Calculated properties

| Crystal | Symmetry | System | Method | Remark | Result |
|---|---|---|---|---|---|
| Ga2NP | P3m1, trigonal | (10-10) biaxial strain, ε = +1.2% | OFR2 | doubtful: the average over energy may be far from the value at the Fermi level itself, and can even change the other way | electronic density of states near the Fermi level (within about 0.2 eV) 0.084 states/eV per atom |
| RuPt2Ag | P4/mmm, tetragonal | - | optPBE-vdW | - | electronic density of states near the Fermi level (within about 0.2 eV) 1.123 states/eV per atom; average v_F 3.347 10⁵ m/s |